When rhombohedral RbNdTe2 (No. 166) is calculated with GW (G0W0 from r2SCAN) (remark: 4f levels left out), the calculated band gap E$_g$ is 2.61 eV.
We ran HSE06 on magnesium cobalt diphosphate (P-1, No. 2) and found that its calculated band gap E$_g$ is 4.86 eV.
When La$_7$SbSe$_5$ (Cmcm, No. 63) is calculated with r2SCAN+rVV10, the calculated band gap E$_g$ is 0.00 eV.
We ran HSE06 on BiSbCl (C2/m, No. 12) and found that its calculated band gap E$_g$ is 0.80 eV.
We ran r2SCAN+rVV10 on C16H14Cl2O2 (P-1) and found that its calculated band gap E$_g$ is 4.17 eV.
We ran HSE06 on LiZn$_2$F$_5$ (Cmcm, No. 63) and found that its calculated band gap E$_g$ is 6.59 eV.
When ordered In$_{0.875}$Al$_{0.125}$ (Fm-3m, No. 225) is calculated with r2SCAN, the calculated band gap E$_g$ is 0.00 eV.
We ran HSE06 on Sr2YCu2MnO7 (Ima2) and found that its calculated band gap E$_g$ is 2.17 eV.
We ran r2SCAN+U+rVV10 on KNiAsCl6 (P312) and found that its calculated band gap E$_g$ is 2.89 eV.
We ran HSE06 on CaLa$_2$Si$_2$ (P4/mbm, No. 127) and found that its calculated band gap E$_g$ is 0.00 eV.
When NaLi2NpS4 (I-4m2) is calculated with HSE06, the calculated band gap E$_g$ is 1.57 eV.
We ran HSE06 on triclinic RbK2TiCl6 (No. 1) and found that its calculated band gap E$_g$ is 2.75 eV.
We ran HSE06 on triclinic TlCoFe2Br8 (No. 1) and found that its calculated band gap E$_g$ is 1.59 eV.
When Pd13Pt2 (P-1) is calculated with HSE06, the calculated band gap E$_g$ is 0.00 eV.
We ran r2SCAN on Ag3AuIn2 (Cmmm) and found that its calculated band gap E$_g$ is 0.00 eV.
We ran HSE06 on Tl$_2$CeDySe$_4$ (P2/m, No. 10) (remark: 4f levels left out) and found that its calculated band gap E$_g$ is 1.80 eV.
Measurements on SiC (4H, P63mc) find a band gap of 3.26 eV (300 K). We ran HSE06 on 10H-carborundum (P3m1, No. 156) and found that its calculated band gap E$_g$ is 2.90 eV.
We ran HSE06 on RbAcTa$_2$O$_7$ (P4/mmm, No. 123) and found that its calculated band gap E$_g$ is 3.93 eV.
When PrPdSb2 (P4/nmm) is calculated with r2SCAN+rVV10 (remark: 4f levels left out), the calculated band gap E$_g$ is 0.00 eV.
We ran HSE06 on CuInUTe$_3$ (Cmcm, No. 63) and found that its calculated band gap E$_g$ is 0.60 eV.
We ran HSE06 on CsMnFeCl$_6$ (P312, No. 149) and found that its calculated band gap E$_g$ is 2.34 eV.
We ran HSE06 on ordered In$_{0.5}$Ga$_{0.5}$Se$_{0.5}$S$_{0.5}$ (P-3m1, No. 164) and found that its calculated band gap E$_g$ is 1.70 eV.
When Na3Ce2SmS6 (C2/m) is calculated with HSE06 (remark: 4f levels left out), the calculated band gap E$_g$ is 2.86 eV.
When cadmium hexacyanoosmate(II) (P-31m, No. 162) is calculated with HSE06, the calculated band gap E$_g$ is 3.73 eV.
We ran HSE06 on Zr$_2$Ru$_5$GeB$_2$ (P4/mbm, No. 127) and found that its calculated band gap E$_g$ is 0.00 eV.
When Rb$_2$BiCu$_3$F$_{12}$ (R-3m, No. 166) is calculated with HSE06, the calculated band gap E$_g$ is 0.00 eV.
We ran HSE06 on C$_{24}$H$_{24}$CuN$_6$O$_8$S$_2$ (P-1, No. 2) and found that its calculated band gap E$_g$ is 2.38 eV.
When Hf$_2$RhIn (P4/mmm, No. 123) is calculated with r2SCAN, the calculated band gap E$_g$ is 0.00 eV.
When YMnS3 (Pnma) is calculated with HSE06, the calculated band gap E$_g$ is 0.41 eV.
When Sr2TaN3 (Cmcm) is calculated with HSE06, the calculated band gap E$_g$ is 1.79 eV.
We ran HSE06 on InVI2F (P4/mmm) and found that its calculated band gap E$_g$ is 0.91 eV.
We ran r2SCAN+U on Ca2InMoO6 (C2/m) and found that its calculated band gap E$_g$ is 1.29 eV.